{"formula": "α-cristobalite SiO2(101) with 4.9 single silanols per nm²", "case": "etch step (*O)3SiF + H2O(g) → (*O)2SiF(OH) + *OH (H2O breaking the Si-O back bond; biaxially strained by +4%), 1.76 nm² cell", "xc": "rev-vdW-DF2//r2SCAN+rVV10", "remark": "not checked against measurements; the reference surface relaxed to a lower form", "E_ads = E(surface + reactant) − E(surface) − E(reactant) [eV]": -0.63, "ΔE_rxn from isolated reactants to product [eV]": 0.15, "energy change on forming the product from the separated reactants at the most favourable site identified [eV]": -0.12}